Compound  System  Functional  Remark  Result
pair of neutral S and Mn atoms in vacuum  lowest-energy state found, zero impact parameter, as a function of c.m. collision energy  scalar-relativistic LDA  not checked against measurements  closest-approach distance at 1000 eV 0.4642 Å; closest-approach distance at 3000 eV 0.3078 Å
pair of neutral N and Ca atoms in vacuum  lowest-energy state found, zero impact parameter, as a function of c.m. collision energy  scalar-relativistic ωB97M-V  not checked against measurements  closest-approach distance at 3000 eV 0.2059 Å
an isolated pair of neutral Xe and Ta atoms  lowest electronic state found, head-on collision, by centre-of-mass energy  scalar-relativistic CCSD(T)  not checked against measurements; lacks spin-orbit coupling, which matters here  closest-approach distance at 1 eV 2.507 Å; closest-approach distance at 3 eV 2.225 Å; closest-approach distance at 10 eV 1.913 Å; closest-approach distance at 30 eV 1.616 Å; closest-approach distance at 100 eV 1.292 Å
pair of neutral N and Pt atoms in vacuum  lowest-energy state found, zero impact parameter, as a function of c.m. collision energy  scalar-relativistic LDA  not checked against measurements  closest-approach distance at 300 eV 0.669 Å; closest-approach distance at 1000 eV 0.4697 Å; closest-approach distance at 3000 eV 0.3162 Å
pair of neutral Al and Re atoms in vacuum  lowest-energy state found, zero impact parameter, as a function of c.m. collision energy  scalar-relativistic LDA  not checked against measurements; lacks spin-orbit coupling, which matters here  closest-approach distance at 1 eV 1.785 Å; closest-approach distance at 3 eV 1.697 Å; closest-approach distance at 10 eV 1.520 Å; closest-approach distance at 30 eV 1.290 Å; closest-approach distance at 100 eV 1.021 Å
pair of neutral Fe and Cd atoms in vacuum  lowest-energy state found, zero impact parameter, as a function of c.m. collision energy  scalar-relativistic CCSD(T)  not checked against measurements  closest-approach distance at 1 eV 2.285 Å; closest-approach distance at 3 eV 1.963 Å; closest-approach distance at 10 eV 1.664 Å; closest-approach distance at 100 eV 1.087 Å; closest-approach distance at 300 eV 0.833 Å; closest-approach distance at 1000 eV 0.609 Å
pair of neutral Ru and I atoms in vacuum  lowest-energy state found, zero impact parameter, as a function of c.m. collision energy  scalar-relativistic r2SCAN  not checked against measurements  closest-approach distance at 1000 eV 0.715 Å; closest-approach distance at 3000 eV 0.515 Å
an isolated pair of neutral Ru and Te atoms  lowest electronic state found, head-on collision, by centre-of-mass energy  scalar-relativistic MP2  not checked against measurements; far from CCSD(T), as second order isn't enough  closest-approach distance at 10 eV 1.663 Å